Simulation summary

h-terbium indate; DFT (r2SCAN); nearest neighbours (In–O): 2.08 Å; nearest neighbours (Tb–O): 2.29 Å
BaLa2Ge2S8 (Cc); r2SCAN+rVV10; nearest neighbours (Ge–S): 2.19 Å; nearest neighbours (La–S): 2.85 Å; nearest neighbours (Ba–S): 3.07 Å
Ba4LuPt3O12 (C2/m); DFT (r2SCAN); nearest neighbours (Pt–O): 1.97 Å; nearest neighbours (Lu–O): 2.16 Å; nearest neighbours (Ba–O): 2.73 Å
Rb4IO6 (R-3c); DFT (r2SCAN); nearest neighbours (I–O): 1.89 Å; nearest neighbours (Rb–O): 2.80 Å
MgRh2 (Cm); DFT (r2SCAN); nearest neighbours (Mg–Rh): 2.62 Å
CsMnFeCl6 (P312); r2SCAN+U+rVV10; nearest neighbours (Fe–Cl): 2.40 Å; nearest neighbours (Mn–Cl): 2.52 Å; nearest neighbours (Cs–Cl): 3.42 Å
Sc3Pt4Zn (P4/mmm); DFT (r2SCAN); nearest neighbours (Pt–Pt): 2.74 Å; nearest neighbours (Pt–Zn): 2.75 Å; nearest neighbours (Sc–Pt): 2.78 Å
CaCeAc2P4 (P2/m); r2SCAN+rVV10; nearest neighbours (Ce–P): 2.87 Å; nearest neighbours (Ca–P): 2.97 Å; nearest neighbours (Ac–P): 3.06 Å
Cs2SnVBr6 (Fm-3m); r2SCAN+U+rVV10; nearest neighbours (V–Br): 2.64 Å; nearest neighbours (Sn–Br): 2.90 Å; nearest neighbours (Cs–Br): 3.92 Å
TiCrAl6 (P4/mmm); DFT (r2SCAN); nearest neighbours (Al–Al): 2.75 Å; nearest neighbours (Cr–Al): 2.75 Å; nearest neighbours (Ti–Al): 2.78 Å
BaPdRuO6 (P312); DFT (r2SCAN); nearest neighbours (Ru–O): 1.92 Å; nearest neighbours (Pd–O): 1.98 Å; nearest neighbours (Ba–O): 2.67 Å
KCuUSe4 (P2_1/m); r2SCAN+rVV10; nearest neighbours (Cu–Se): 2.34 Å; nearest neighbours (U–Se): 2.71 Å; nearest neighbours (K–Se): 3.20 Å
PmBN2 (R-3c); DFT (r2SCAN); nearest neighbours (B–N): 1.46 Å; nearest neighbours (Pm–N): 2.49 Å
RbMgNpBr6 (P-31c); r2SCAN+U; nearest neighbours (Mg–Br): 2.70 Å; nearest neighbours (Np–Br): 2.91 Å; nearest neighbours (Rb–Br): 3.45 Å
C11H8BrHgI2N3O (C2/m); r2SCAN+rVV10; nearest neighbours (N–H): 1.02 Å; nearest neighbours (C–H): 1.08 Å; nearest neighbours (C–O): 1.22 Å; nearest neighbours (C–N): 1.32 Å; nearest neighbours (C–C): 1.38 Å; nearest neighbours (C–Br): 1.90 Å
SnP7 (P21/c); DFT (r2SCAN); nearest neighbours (P–P): 2.20 Å; nearest neighbours (Sn–P): 2.73 Å